Q: What does r²SCAN+rVV10 with HSE06 band edges give for F replacing Sb (F_{Sb}) in gallium antimonide (GaSb)?
A: The most positive thermodynamically stable charge state is 0.00 e and the lowest charge state that is stable is -2 e.

Task: estimate the rev-vdW-DF2 result for CH3NC(CH3)NCH2 adsorbed on Ni-terminated δ-Ni2Si(100) (axes b < a < c) (remark: this method missed its lab check on binding energies).
Answer: adsorption free energy in the harmonic approximation at 200 °C and 10 Pa -1.29 eV, adsorption free energy in the harmonic approximation at 300 °C and 10 Pa -1.00 eV and adsorption free energy in the harmonic approximation at 400 °C and 10 Pa -0.71 eV

Q: What does r²SCAN+rVV10 give for layered hexagonal (held flat) AlN with Mg on 16.7% of the cation sites and Ta on 8.33% of the cation sites (clamped to the wurtzite phase's (0001) plane at -2% biaxial strain, one quasi-random Al36Mg8Ta4N48 cell)?
A: The mean Bader net atomic charge on aluminum is 2.52 e, the mean Bader net atomic charge on magnesium is 1.69 e, the mean Bader net atomic charge on tantalum is 2.52 e and the mean Bader net atomic charge on nitrogen is -2.38 e.

Q: What does HSE06//r²SCAN+rVV10 give for the reaction OH(surface) + HF(g) → F(surface) + H2O(g) on hydroxylated bixbyite In2O3 (111) surface, bridging OH density 3.4 nm⁻², following replacement of 2.3 OH nm⁻² by F (1.78 nm² slab cell) (remark: not checked against measurements)?
A: The mean energy of reaction for building up this coverage from zero is -0.39 eV and the incremental reaction energy, averaged from 1.1 per nm² up to this coverage is -0.35 eV.

Q: What does transition-state theory on r²SCAN+rVV10 give for (2,4-dimethylpentadienyl)(ethylcyclopentadienyl)ruthenium adsorbed on a full inhibitor layer of trimethoxy(propyl)silane (bound by Si(nPr)(OMe)3 + H* → SiC5H13O2* + CH4O; 2.8 per nm²) on amorphous SiO2 with 4.1 OH per nm² (1.45 nm² cell, gas at 10 Pa) (remark: not checked against measurements; one patch of a glass that a learned potential made; the slab has a lower form; with estimated vibrations)?
A: The log10 of the equilibrium site occupancy (fraction of sites) by the intact molecule at 250 °C, neglecting reactions is -9.7.

Task: estimate the transition-state theory on optB88-vdW//r²SCAN+rVV10 result for the reaction RuO4 → RuO3* + O* at a full inhibitor layer of (dimethylamino)trimethylsilane (bound by SiMe3(NMe2) → SiC5H14N* + ½ H2; 1.9 per nm²) on bare ruthenium(0001) (in-plane cell area 1.57 nm², pressure of the gas 10 Pa) (remark: not checked against measurements; from a constrained structure, not a true saddle; the inhibitors move aside, over an unknown barrier; with estimated vibrations).
Answer: log10 of the reactive sticking probability at 250 °C 0.0

Q: What does ωB97M-V//r²SCAN+rVV10 give for the reaction O-H* + Mo(NtBu)2(NMe2)2 → O-Mo(NtBu)2(NMe2)* + HNMe2 (Mo(NtBu)2(NMe2)2 = bis(tert-butylimido)bis(dimethylamido)molybdenum) at a full inhibitor layer of ethanol (bound by EtOH + OH* → C2H5O* + H2O; 5.4 per nm²) on amorphous Al2O3 film surface with an areal OH density of 7.2/nm² (in-plane cell area 1.11 nm²) (remark: not checked against measurements; a surface atom is drawn up, over an unknown barrier; one patch of a glass that a learned potential made; the slab has a lower form)?
A: The energy change of reaction from isolated reactants to adsorbed products is 0.81 eV.

Task: estimate the DFT (r2SCAN) result for ruthenium impurity atoms dissolved in cubic Ta (Im-3m) (remark: this method missed its lab check on differences between solutes).
Answer: equilibrium activation enthalpy of vacancy-assisted diffusion, with its most stable site as the zero of energy 4.88 eV